Simulation summary

We ran DFT (r2SCAN) on rhombohedral STO (R-3c, rhombohedral) (remark: has imaginary modes) and found that its most negative vibrational frequency of the lattice is -91 1/cm and its max. phonon frequency is 836 1/cm.
When monoclinic Hg₂PCl₂ (C2/m, monoclinic) is calculated with r2SCAN+rVV10 (remark: has imaginary modes), the most negative vibrational frequency of the lattice is -26 1/cm and the max. phonon frequency is 489 1/cm.